1. balanced reaction Mo(C₆H₆)₂(g) + 12 HCOOH(g) ⟶ Mo(s) + 18 H₂(g) + 24 CO(g): optB88-vdW//rev-vdW-DF2 (remark: this method missed its lab check, putting depositions too far uphill) ZPE-uncorrected reaction energy (electronic energies only) 26.14 eV, reaction free energy at 200 °C with each gas at 1 bar 1.87 eV, reaction free energy at 300 °C with each gas at 1 bar -2.20 eV, reaction free energy at 400 °C with each gas at 1 bar -6.29 eV
2. reaction Ru(C6H6)(chd)(g) + 12 NH3(g) → Ru(s) + 12 HCN(g) + 19 H2(g), chd: 1,3-cyclohexadiene: RPBE//rev-vdW-DF2 (remark: this method missed its lab check, putting depositions too far uphill) ZPE-uncorrected reaction energy (electronic energies only) 23.08 eV, reaction free energy at 200 °C with each gas at 1 bar 6.98 eV, reaction free energy at 300 °C with each gas at 1 bar 4.55 eV, reaction free energy at 400 °C with each gas at 1 bar 2.06 eV